Computed values

As2SSe2 [R-3m], +1.2% uniaxial strain along [11-20] by rev-vdW-DF2 (remark: doubtful: the gap is so narrow that the bands may be inverted) -> harmonic mean of the directional hole effective masses 0.176 m_0
MgCu2SiSSe3 [No. 8], +0.8% biaxial strain in the (001) plane by HSE06 -> electron effective mass 0.19 m_0
Cs4KCuO2Te [No. 123] by PBEsol (remark: without LO-TO splitting) -> maximum zone-center phonon frequency (no LO-TO splitting) 607 cm⁻¹
L12 HfPt3 [No. 221] by HSE12s -> Poisson's ratio ν_H in the Hill approximation 0.288, polycrystalline longitudinal sound velocity 4.596 km/s, v_t (polycrystal) 2.508 km/s, Θ_D (elastic) 330.8 K
K2NaLaF6 [I4/m], -0.75% biaxial strain in the (001) plane by HSE06 -> electron effective mass 0.57 m_0
CuSiS2Se [No. 12], +1.2% biaxial strain in the (001) plane by PBEsol+DMFT -> largest lasting magnetic moment of any d shell in the paramagnetic regime 0.083 μ_B, largest instantaneous d-shell magnetic moment 0.460 μ_B, quasiparticle mass enhancement 1.051
TlKIn2O2 [No. 8], at 2 GPa by r²SCAN -> unit-cell parameter a 12.02 Å, b-axis length 3.389 Å, c 6.377 Å, calculated density 6.615 g cm⁻³, mean nearest-neighbour distance 2.377 Å, d_min(Tl–first shell) 2.833 Å
V5MnFe4 [No. 123] by PBEsol -> D(E) averaged from about 0.2 eV below to about 0.2 eV above E_F 1.193 states/eV per atom, largest on-site spin moment 0.932 μ_B, magnetocrystalline anisotropy energy (positive for an easy axis) 0.000 meV per atom, uniaxial magnetocrystalline anisotropy constant K_u (positive for easy axis) 0.006 MJ/m³, orbital moment m_orb of the most strongly magnetic element 0.013 μ_B, isotropic shear modulus μ (Hill approximation) 76.09 GPa
CrFe3 [No. 187] by MEAM (force field) (remark: without LO-TO splitting) -> maximum zone-center phonon frequency (no LO-TO splitting) 243 cm⁻¹
CaLaLiIn [No. 129] by PET-MAD-S 1.6 (machine-learned potential) -> average volume per atom 29 A^3/atom
Sr2RhZn [No. 11] by r²SCAN -> D(E) averaged from about 0.2 eV below to about 0.2 eV above E_F 0.417 states/eV per atom
SrV2MoO8 [No. 12], -2.25% biaxial strain in the (010) plane, other dimensions held by MACE-MPA-0 (machine-learned potential) -> E_strain 8.380 meV per atom, ⟨σ_∥⟩ (tension positive) -4.016 GPa